LDA predicts that Ge in +1.5% strained Si(001) in the presence of Sb (Δμ = −0.48 eV) has a surface free energy of 0.930 J/m^2, a threshold chemical potential for clearing of -0.933 eV, a mean surface stress of 0.198 N/m and a phase-boundary distance of 0.45 eV.